DFT results

1. Mg15Te4Se11 in P-3m1, No. 164: r2SCAN shear modulus 42 GPa, elastic modulus 103 GPa
2. YNi4In in Cmmm, No. 65: r2SCAN shear modulus 62 GPa, elastic modulus 163 GPa
3. Yb2ScTaO6 in P-1, No. 2: r2SCAN shear modulus 62 GPa, elastic modulus 164 GPa
4. MgVO2 in R-3m, No. 166: r²SCAN+U shear modulus 121 GPa, elastic modulus 295 GPa
5. Mg3WN4 in Pnma, No. 62: r2SCAN shear modulus 56 GPa, elastic modulus 145 GPa
6. TiNi8InGa6 in P4/mmm, No. 123: r²SCAN+rVV10 shear modulus 50 GPa, elastic modulus 138 GPa
7. RbDySe2 in R-3m, No. 166: r²SCAN+rVV10 shear modulus 26 GPa, elastic modulus 66 GPa
8. tI32-BaGe3: r²SCAN+rVV10 shear modulus 38 GPa, elastic modulus 92 GPa
9. Ni11Fe2O14 in P-1, No. 2: r²SCAN+U shear modulus 100 GPa, elastic modulus 256 GPa
10. AcB3O6 in R-3c: r²SCAN+rVV10 shear modulus 11.1 GPa, elastic modulus 31.8 GPa
11. Ba2La3Al2O9 in I4/mmm: r2SCAN shear modulus 64 GPa, elastic modulus 166 GPa
12. CdSiO3 in P-1: r2SCAN shear modulus 42 GPa, elastic modulus 113 GPa
13. Zr4Ru7Si2Sb2 in Cmm2, No. 35: PBEsol shear modulus 88 GPa, elastic modulus 231 GPa
14. TaVCo in Amm2, No. 38: r2SCAN shear modulus 84 GPa, elastic modulus 222 GPa
15. Ba2TaNbO5N in P4/nmm, No. 129: r2SCAN shear modulus 112 GPa, elastic modulus 280 GPa
16. As4S3 in P2_13, No. 198: r²SCAN+rVV10 shear modulus 7 GPa, elastic modulus 17 GPa
17. RbHoO2 in R-3m, No. 166: r2SCAN shear modulus 54 GPa, elastic modulus 136 GPa
18. Zr3Sn in Pm-3m, No. 221: r2SCAN shear modulus 41 GPa, elastic modulus 108 GPa
19. RuIrP2 in P2_1/m, No. 11: r2SCAN shear modulus 62 GPa, elastic modulus 169 GPa
20. Ba5Ru2O9I2 in P6_3/mmc, No. 194: r²SCAN+rVV10 shear modulus 24 GPa, elastic modulus 62 GPa
21. B2SO6 in P2_1/c, No. 14: r²SCAN+rVV10 shear modulus 33 GPa, elastic modulus 76 GPa
22. ZrTc in Pm-3m, No. 221: r2SCAN shear modulus 70 GPa, elastic modulus 186 GPa
23. Ta2Si in I4/mcm, No. 140: r²SCAN+rVV10 shear modulus 127 GPa, elastic modulus 322 GPa
24. Sr2AuAl7 in P-4m2, No. 115: r2SCAN shear modulus 36 GPa, elastic modulus 91 GPa
25. Ba2CaCu2Si2 in Immm, No. 71: r²SCAN+rVV10 shear modulus 19 GPa, elastic modulus 48 GPa
26. CsAg2VSe4 in Ama2: r²SCAN+rVV10 shear modulus 5 GPa, elastic modulus 15 GPa
27. TiO2 in C2/m, No. 12: r²SCAN+U shear modulus 63 GPa, elastic modulus 171 GPa [lab value: TiO2 (tetragonal): shear modulus 113 GPa (293 K, polycrystal average from single-crystal data), Young's modulus 283 GPa]
28. LiMgScTeO6 in P1: r2SCAN shear modulus 64 GPa, elastic modulus 164 GPa
29. NaAlSe2 in I4/mcm, No. 140: r²SCAN+rVV10 shear modulus 16 GPa, elastic modulus 42 GPa
30. Co2AlGe in Pmma: r2SCAN shear modulus 78 GPa, elastic modulus 206 GPa
31. Sc6Ni15Si7 in R-3m, No. 166: r2SCAN shear modulus 87 GPa, elastic modulus 223 GPa
32. LiTa2N3 in P3112: r2SCAN shear modulus 180 GPa, elastic modulus 443 GPa